At the PBEsol on r2SCAN geometries level, Mg diffusing by the vacancy mechanism in WSi2 in I4/mmm, No. 139 (Si-site substitutional–vacancy pair, vacancy also on the Si site) (remark: not checked against measurements; may not be converged with the cell's size) shows a solute-vacancy binding energy (positive if they attract) of -0.10 eV.
According to r²SCAN, an O atom (neighbours Ga at 1.85 Å (which has 4 O), Ga at 1.86 Å (4 O), In at 2.13 Å (4 O); 2.95 Å from the defect) at an O vacancy (charge 0; the missing O was bonded to 3 In and 1 Ga; nearest metals In at 1.5 Å, In at 2.1 Å, Ga at 2.5 Å, In at 2.8 Å and Ga at 3.5 Å) in InGaZnO4 in the amorphous state (remark: such values missed their lab check; a learned potential made the glass) has a quadrupole coupling C_Q of ¹⁷O of 6.41 MHz and a field-gradient asymmetry η of 0.39.
According to r²SCAN, LiRuIn2 in Fm-3m, No. 225 (remark: not checked against measurements) has a squared Drude plasma energy of 37.0 eV².
According to B2GP-PLYP-D3(BJ)//ωB97X-D3(BJ), gaseous Ir(O2CH)2⁻ (singlet, anion of: bis(formato)iridium) (remark: a ground state's spin is unsure) has an electronic energy of the triplet relative to the singlet of 0.10 eV.
According to B3LYP-D4/C-PCM, the aqueous cleavage of the Ga-O bond of Ga(OH)2(H2O)-OZn(OH)(H2O)2 (a cluster model of an oxide of In, Ga, Zn or Sn, such as IGZO or ITO) by water (pure-water hydrolysis, 3 explicit water molecules added) (remark: this method missed its lab check; the metal has fewer neighbors than in many solids, so may react far more easily than its film; the metal may hold too few waters; ωB97M-V's barriers on metals are below measured ones; forms with a further bridge, which can be much lower, were left out) has a Gibbs energy rise at 25 °C (between the two points that set ωB97M-V's barrier) of 51.6 kJ/mol.
At the RPBE at r2SCAN's lattice level, the B_i defect in 4H-SiC (4H polytype, charge +3, C3v symmetry, local vibrational mode: the highest of 2, in a phonon gap) (remark: its lab check passed, but had no case like this) shows a harmonic wavenumber of 655 cm-1.
At the r2SCAN-D4//ωB97X-D3(BJ) level, the removal of one hydrogen atom from an isolated PH2(SiH3) molecule to leave PH(SiH3) (remark: not checked against measurements) shows a bond dissociation energy at 0 K of 3.33 eV.
According to rev-vdW-DF2, the H-transfer step from adsorbed SiHOH to the Mo(111) surface, SiHOH* → SiOH* + H* has a Si-H distance in the transition state (breaking bond) of 1.80 Å, a magnitude of the transition state's imaginary frequency (rigid slab) of 437 cm-1, a net Bader charge on the adsorbate in the transition state of -0.72 e and a zero-point correction to the forward barrier of -0.04 eV.
According to CCSD(T)//PBE0-D3(BJ), the gas-phase reaction YCp2(CF3) → YCp2 + CF3 (remark: not checked against measurements; the program warned about an electronic state) has a bond dissociation enthalpy at 298 K of 370.0 kJ/mol.
According to ωB97M-V//r2SCAN+rVV10, the reaction PH3(g) + Cl* → PH2* + HCl(g) (exchange with a surface group; the two bonds swap partners) at a surface Ge atom next to Si on chlorine-passivated silicon (001) surface with 2×1 periodicity (lateral cell area of 2.36 nm²) (remark: not checked against measurements; includes a rearrangement after desorption) has a desorption energy of the gaseous product of -0.24 eV.
At the r2SCAN with semicore states level, a Ga atom (bonded to 4 O at 1.77 to 1.90 Å) in a-GaZnO (Ga:Zn = 1:1) (undefected host, quenched structure no. 2) (remark: such values missed their lab check; a learned potential made the glass) shows a quadrupole coupling C_Q of ⁷¹Ga of -18.4 MHz.
At the PBE0-D3(BJ)//ωB97X-D3(BJ) level, the gas-phase dissociative ionization e⁻ + GaH(NMe3) → GaH + NMe3⁺ + 2 e⁻ (remark: not checked against measurements) shows a thermochemical threshold energy at 0 K of 8.17 eV.
According to r²SCAN, interstitial O in amorphous In-Ga-Zn oxide (In:Ga:Zn = 10:1:1) (charge -2, as an oxide ion, with O bonded to Ga at 1.93 Å, In at 2.06 Å, In at 2.09 Å) (remark: a learned potential made the glass) has a highest harmonic wavenumber of the defect's atoms, with the host held of 631 cm-1 and a Bader charge of that O of -1.33 e.
According to B2GP-PLYP-D3(BJ)//ωB97X-D3(BJ), the gas-phase dissociative ionization e⁻ + HfF4(py) → HfF3(py)⁺ + F + 2 e⁻ (py: pyridine) (remark: not checked against measurements) has a thermochemical threshold energy at 0 K of 12.18 eV.
At the HSE06 level, the Al_i defect in GaAs (remark: a charge may not be stable; a lower state may be missing; this method missed its lab check) shows a highest stable charge of 3 e.
According to r2SCAN-D4//ωB97X-D3(BJ), the gas-phase dissociative electron attachment e⁻ + Hthd → (CH3)2CC(OH)CHC(O)C(CH3)3 + CH3⁻ (parent molecule: 2,2,6,6-tetramethyl-3,5-heptanedione (enol)) (remark: not checked against measurements) has a thermochemical threshold energy at 0 K of 2.84 eV.